DFT results

| Formula | Case | Theory | Remark | O 1s binding energy shift without final-state effects, relative to the O average in the defect-free film [eV] | O 1s binding energy shift without final-state effects, relative to the same atom in the absence of the defect [eV] |
|---|---|---|---|---|---|
| InGaZnO4 in the amorphous phase | O atom (bonded to 1 In, 1 Ga and 2 Zn; 3.38 Å from the defect) at an O vacancy (charge +2; the missing O was bonded to 2 In, 1 Ga and 1 Zn; nearest metals In at 2.3 Å, Zn at 2.4 Å, In at 2.5 Å, Ga at 2.8 Å and Zn at 3.3 Å) | r2SCAN meta-GGA | not checked against measurements; a learned potential made the glass; without the cell's charged background, about 0.2 eV higher per unit of positive charge; with the core hole its sign may differ | 0.48 | -0.16 |
| amorphous In-Ga mixed oxide with a molar In-to-Ga ratio of 1:1 | O atom (bonded to 1 In and 1 Ga; to 2 In and 1 Ga without the defect; 3.52 Å from the defect) at an O vacancy (charge 0; the missing O was bonded to 4 In; nearest metals In at 1.7 Å, In at 2.1 Å, In at 2.5 Å, In at 2.6 Å and Ga at 3.8 Å) | r2SCAN meta-GGA | not checked against measurements; a learned potential made the glass; includes a lasting rearrangement of the glass; with the core hole its sign may differ | -1.13 | -0.32 |
| amorphous In-Ga mixed oxide with a molar In-to-Ga ratio of 1:5 | O atom (bonded to 3 Ga; 3.00 Å from the defect) at interstitial H (charge -1; as a hydroxyl; nearest metals Ga at 2.6 Å, Ga at 2.6 Å, Ga at 2.7 Å, Ga at 2.8 Å and Ga at 2.8 Å) | r2SCAN meta-GGA | not checked against measurements; a learned potential made the glass; metals trap two of the electrons, and in HSE06 such forms are almost never as stable as charge +1; includes a lasting rearrangement of the glass; without the cell's charged background, about 0.2 eV higher per unit of positive charge; with the core hole its sign may differ | 0.42 | -0.34 |
| non-crystalline In–Ga–Zn oxide with [In]:[Ga]:[Zn] = 1:3:2 | O atom (bonded to 3 Ga; 2.85 Å from the defect) at an O vacancy holding two H (charge +2; as one H on metal and a hydroxyl; the missing O was bonded to 1 In, 1 Ga and 2 Zn; nearest metals Ga at 1.7 Å, Zn at 2.1 Å, Zn at 2.3 Å, In at 2.8 Å and Ga at 3.5 Å) | r2SCAN meta-GGA | not checked against measurements; a learned potential made the glass; without the cell's charged background, about 0.2 eV higher per unit of positive charge; with the core hole its sign may differ | 1.02 | -0.01 |
| amorphous In-Ga-Zn oxide (In:Ga:Zn = 3:1:2) | O atom (bonded to 1 In and 3 Zn; 3.05 Å from the defect) at interstitial H (charge -1; as a hydroxyl; nearest metals Zn at 2.2 Å, In at 2.4 Å, In at 2.6 Å, In at 2.7 Å and Ga at 3.0 Å) | r2SCAN meta-GGA | not checked against measurements; a learned potential made the glass; metals trap two of the electrons, and in HSE06 such forms are almost never as stable as charge +1; without the cell's charged background, about 0.2 eV higher per unit of positive charge; with the core hole its sign may differ | 0.03 | -0.27 |
| non-crystalline In–Ga–Zn oxide with [In]:[Ga]:[Zn] = 2:1:2 | O atom (bonded to 2 In and 2 Zn; 2.70 Å from the defect) at an O vacancy holding one H (charge +1; as H on metal; the missing O was bonded to 3 In; nearest metals In at 2.1 Å, In at 2.1 Å, In at 2.6 Å, In at 3.3 Å and Zn at 3.5 Å) | r2SCAN meta-GGA | not checked against measurements; a learned potential made the glass; without the cell's charged background, about 0.2 eV higher per unit of positive charge; with the core hole its sign may differ | 0.35 | 0.23 |
| amorphous In-Zn mixed oxide with a molar In-to-Zn ratio of 1:3 | O atom (bonded to 1 In and 3 Zn; 3.94 Å from the defect) at an O vacancy holding one H (charge +1; as H on metal; the missing O was bonded to 1 In and 3 Zn; nearest metals Zn at 1.9 Å, In at 2.1 Å, Zn at 2.3 Å, Zn at 2.8 Å and Zn at 3.2 Å) | r2SCAN meta-GGA | not checked against measurements; a learned potential made the glass; without the cell's charged background, about 0.2 eV higher per unit of positive charge; with the core hole its sign may differ | 0.02 | 0.01 |
| amorphous In-Zn mixed oxide with a molar In-to-Zn ratio of 1:1 | O atom (of a hydroxyl; neighbours In at 2.19 Å (which has 5 O), In at 2.48 Å (6 O), In at 2.56 Å (6 O); H at 0.969 Å; 0.97 Å from the defect) at interstitial H (charge +1; as a hydroxyl; nearest metals Zn at 2.3 Å, Zn at 2.5 Å, In at 2.6 Å, Zn at 2.9 Å and In at 2.9 Å) | r2SCAN meta-GGA | not checked against measurements; a learned potential made the glass; without the cell's charged background, about 0.2 eV higher per unit of positive charge; with the core hole its sign may differ | 1.02 | 1.18 |
| amorphous Ga-Zn mixed oxide with a molar Ga-to-Zn ratio of 1:5 | O atom (bonded to 1 Ga and 3 Zn; 3.27 Å from the defect) at an O vacancy holding two H (charge 0; as two H on metals; the missing O was bonded to 2 Ga and 1 Zn; nearest metals Ga at 1.7 Å, Zn at 1.9 Å, Ga at 2.9 Å, Zn at 3.4 Å and Zn at 3.6 Å) | r2SCAN meta-GGA | not checked against measurements; a learned potential made the glass; includes a lasting rearrangement of the glass; with the core hole its sign may differ | 0.52 | 0.07 |
| amorphous Ga2O3 | O atom (bonded to 3 Ga; 3.14 Å from the defect) at an O vacancy (charge +2; the missing O was bonded to 4 Ga; nearest metals Ga at 1.9 Å, Ga at 2.1 Å, Ga at 2.4 Å, Ga at 2.6 Å and Ga at 3.1 Å) | r2SCAN meta-GGA | not checked against measurements; a learned potential made the glass; without the cell's charged background, about 0.2 eV higher per unit of positive charge; with the core hole its sign may differ | 0.38 | -0.05 |
| amorphous In-Ga-Zn oxide (In:Ga:Zn = 1:2:1) | O atom (bonded to 2 Ga and 2 Zn; 3.50 Å from the defect) at interstitial H (charge +1; as a hydroxyl; nearest metals Ga at 2.4 Å, Ga at 2.4 Å, Zn at 2.4 Å, Ga at 2.7 Å and Zn at 2.8 Å) | r2SCAN meta-GGA | not checked against measurements; a learned potential made the glass; without the cell's charged background, about 0.2 eV higher per unit of positive charge; with the core hole its sign may differ | 0.27 | 0.27 |
| non-crystalline In–Ga–Zn oxide with [In]:[Ga]:[Zn] = 5:1:3 | O atom (bonded to 2 In and 2 Zn; 3.14 Å from the defect) at an O vacancy (charge 0; the missing O was bonded to 1 Ga and 2 Zn; nearest metals Ga at 1.6 Å, Zn at 1.7 Å, Zn at 1.7 Å, Zn at 3.0 Å and Zn at 3.2 Å) | r2SCAN meta-GGA | not checked against measurements; a learned potential made the glass; with the core hole its sign may differ | 0.35 | 0.01 |